FeBeF5 (Cmc21) was studied in r2SCANh, where its Eg (r2SCANh) equals 4.86 eV and its ΔEg (smallest vertical gap minus band gap, r²SCANh) equals 0.00 eV. manganese(III) oxyhydroxide (Cm) was studied in r2SCANh, where its Eg (r2SCANh) equals 2.39 eV and its ΔEg (smallest vertical gap minus band gap, r²SCANh) equals 0.20 eV. Hf3N3SeCl (R3m) was studied in r2SCANh, where its Eg (r2SCANh) equals 1.77 eV. Bi2AlCrO6 (Pc) was studied in r2SCANh, where its Eg (r2SCANh) equals 3.41 eV and its ΔEg (smallest vertical gap minus band gap, r²SCANh) equals 0.10 eV. CrSrTeO6 (Cc) was studied in r2SCANh, where its Eg (r2SCANh) equals 2.13 eV and its ΔEg (smallest vertical gap minus band gap, r²SCANh) equals 0.04 eV. Within r2SCANh, Mn3V2O8 (R-3m) is found to have an Eg (r2SCANh) of 2.56 eV and a ΔEg (smallest vertical gap minus band gap, r²SCANh) of 0.11 eV. Within r2SCANh, ferric phosphate (Cc) is found to have an Eg (r2SCANh) of 3.94 eV and a ΔEg (smallest vertical gap minus band gap, r²SCANh) of 0.02 eV. As measured, CsCuCl3 (hexagonal, P6122) has an optical gap of 2.2 eV (film, 298 K, direct, UV-Vis Tauc plot). Within r2SCANh, CsCuCl3 (C2/c) is found to have an Eg (r2SCANh) of 2.10 eV and a ΔEg (smallest vertical gap minus band gap, r²SCANh) of 0.02 eV. NiCuNa2O4 (P-1) was studied in r2SCANh, where its Eg (r2SCANh) equals 1.44 eV. Within r2SCANh, vanadium diiodide (Pbcn) is found to have an Eg (r2SCANh) of 2.80 eV and a ΔEg (smallest vertical gap minus band gap, r²SCANh) of 0.06 eV. Within r2SCANh, europium(II) sulfate (I-42m) is found to have an Eg (r2SCANh) of 2.74 eV and a ΔEg (smallest vertical gap minus band gap, r²SCANh) of 0.06 eV. Within r2SCANh, Cu2FeTiS4 (P-42m) is found to have an Eg (r2SCANh) of 1.45 eV and a ΔEg (smallest vertical gap minus band gap, r²SCANh) of 0.05 eV. Within r2SCANh, VRh2CrO6 (R3) is found to have an Eg (r2SCANh) of 2.01 eV and a ΔEg (smallest vertical gap minus band gap, r²SCANh) of 0.02 eV. thortveitite-type manganese(II) pyroarsenate was studied in r2SCANh, where its Eg (r2SCANh) equals 2.97 eV and its ΔEg (smallest vertical gap minus band gap, r²SCANh) equals 0.00 eV.